Simulation summary

The (0001) face of trigonal Rh9TaPu2 (P-3m1, no. 164) (thickness t = 6.8 Å) was studied in mBEEF, where its electronic DOS in a window of about ±0.2 eV centered on the Fermi energy equals 3.014 states/eV per atom.
Within PBEsol, the (1 1 0) face of tetragonal TaCrC2 (P4/mmm, no. 123) (thickness t = 10.8 Å) (remark: doubtful) is found to have an electronic DOS in a window of about ±0.2 eV centered on the Fermi energy of 0.699 states/eV per atom, a spin polarization ratio near the Fermi energy of -3.22 % and a maximum local spin moment of 1.853 Bohr magnetons.
Within r2SCAN+rVV10, the (0 1 0) face of orthorhombic NiIrY2 (Amm2, no. 38) (thickness t = 5.8 Å) is found to have an electronic DOS in a window of about ±0.2 eV centered on the Fermi energy of 0.864 states/eV per atom.
Within HSE06, tetragonal Zn4IrY5 (P4/mmm, no. 123) is found to have an electronic DOS in a window of about ±0.2 eV centered on the Fermi energy of 0.600 states/eV per atom.
The (11-20) face of hexagonal AlMn4C2As (P-6m2, no. 187) (thickness t = 7.3 Å) was studied in HISS, where its electronic DOS in a window of about ±0.2 eV centered on the Fermi energy equals 0.254 states/eV per atom, its spin polarization ratio near the Fermi energy equals -0.23 % and its maximum local spin moment equals 3.363 Bohr magnetons.
The (100) surface of FePdNi4 (C2/m) (15.1 Å film) was studied in HSEsol, where its electronic DOS in a window of about ±0.2 eV centered on the Fermi energy equals 0.266 states/eV per atom, its spin polarization ratio near the Fermi energy equals -25.89 % and its maximum local spin moment equals 3.470 Bohr magnetons.
Within PBEsol, the (1 0 0) face of tetragonal AuLaN (P4/nmm, no. 129) (thickness t = 5.5 Å) is found to have an electronic DOS in a window of about ±0.2 eV centered on the Fermi energy of 0.356 states/eV per atom.
Within HISS, the (0 1 0) face of monoclinic Zn3Cu2Au4 (C2/m, no. 12) (thickness t = 5.7 Å) (remark: doubtful) is found to have an electronic DOS in a window of about ±0.2 eV centered on the Fermi energy of 0.291 states/eV per atom.